{"compound": "Fr2PdBr6", "space_group": "Fm-3m", "method": "r2SCAN+rVV10", "average electron effective mass [mₑ]": 0.64}
{"compound": "BaSnP2", "space_group": "I-42d, #122", "method": "r2SCAN+rVV10", "average electron effective mass [mₑ]": 0.53}
{"compound": "perovskite YGaO3", "method": "r2SCAN", "average electron effective mass [mₑ]": 0.48}
{"compound": "TlCrS2", "space_group": "P2_1/m, #11", "method": "r2SCAN", "average electron effective mass [mₑ]": 0.43}
{"compound": "Mg3In2F8", "space_group": "C2/m, #12", "method": "r2SCAN+rVV10", "average electron effective mass [mₑ]": 0.90}
{"compound": "C8H20Cl2CoN4O4", "space_group": "P-1, #2", "method": "r2SCAN+rVV10", "average electron effective mass [mₑ]": 33.00}
{"compound": "Eu2ZnNiO6", "space_group": "P2_1/c, #14", "method": "r2SCAN+U", "average electron effective mass [mₑ]": 8.50}
{"compound": "BaMn2F6", "space_group": "P-31m, #162", "method": "r2SCAN+U", "average electron effective mass [mₑ]": 0.54}
{"compound": "Rb3SbSe3", "space_group": "P2_13, #198", "method": "r2SCAN+rVV10", "average electron effective mass [mₑ]": 6.90}
{"compound": "Fr2MnH5", "space_group": "I4mm, #107", "method": "r2SCAN", "average electron effective mass [mₑ]": 1.90}
{"compound": "TlGdTe2", "space_group": "R-3m, #166", "method": "r2SCAN+rVV10", "average electron effective mass [mₑ]": 0.90}
{"compound": "Cs2LiAlP2", "space_group": "Ibam, #72", "method": "r2SCAN+rVV10", "average electron effective mass [mₑ]": 0.72}
{"compound": "Li4MnHfO6", "space_group": "C2, #5", "method": "r2SCAN+U", "average electron effective mass [mₑ]": 2.60}
{"compound": "Mn2Fe(PO4)3", "space_group": "C2/c, #15", "method": "r2SCAN+U", "average electron effective mass [mₑ]": 5.60}
{"compound": "Cs4HgAs2", "space_group": "R-3m, #166", "method": "r2SCAN+rVV10", "average electron effective mass [mₑ]": 0.31}
{"compound": "NaPb2GaO6", "space_group": "R3", "method": "r2SCAN", "average electron effective mass [mₑ]": 0.26}
{"compound": "CsZnGaBr4", "space_group": "P2_1/m, #11", "method": "r2SCAN+rVV10", "average electron effective mass [mₑ]": 0.96}
{"compound": "Na2MgPo2", "space_group": "Ibam, #72", "method": "r2SCAN+rVV10", "average electron effective mass [mₑ]": 0.15}
{"compound": "Rb2La2TiS6", "space_group": "C2/m", "method": "r2SCAN+rVV10", "average electron effective mass [mₑ]": 3.60}
{"compound": "Bi4SnS7", "space_group": "P2_1/m, #11", "method": "r2SCAN+rVV10", "average electron effective mass [mₑ]": 0.38}
{"compound": "RbNa2BO3", "space_group": "Pmmn", "method": "r2SCAN", "average electron effective mass [mₑ]": 0.47}
{"compound": "LiPmS2", "space_group": "R-3m, #166", "method": "r2SCAN", "average electron effective mass [mₑ]": 0.47}
{"compound": "YFe(AsO4)2", "space_group": "I-4m2", "method": "r2SCAN+U", "average electron effective mass [mₑ]": 27.00}
{"compound": "YAgSiS4", "space_group": "P2_1/m, #11", "method": "r2SCAN", "average electron effective mass [mₑ]": 0.71}
{"compound": "K3CaMg2F9", "space_group": "P-3m1", "method": "r2SCAN", "average electron effective mass [mₑ]": 0.54}
{"compound": "KAgNpS3", "space_group": "Cmcm, #63", "method": "r2SCAN", "average electron effective mass [mₑ]": 4.10}
{"compound": "AgFeCl3", "space_group": "C2/m", "method": "r2SCAN+U+rVV10", "average electron effective mass [mₑ]": 2.70}
{"compound": "AgCoPtO4", "space_group": "Imma, #74", "method": "r2SCAN+U", "average electron effective mass [mₑ]": 1.20}
{"compound": "Hf2MoO6", "space_group": "P-1, #2", "method": "r2SCAN+U", "average electron effective mass [mₑ]": 2.60}
{"compound": "TlAgZnF6", "space_group": "P-31c, #163", "method": "r2SCAN", "average electron effective mass [mₑ]": 0.58}
{"compound": "BaSc2Si3O10", "space_group": "P21/m", "method": "r2SCAN", "average electron effective mass [mₑ]": 17.00}
{"compound": "TeO2", "space_group": "P-1, #2", "method": "r2SCAN", "average electron effective mass [mₑ]": 0.99}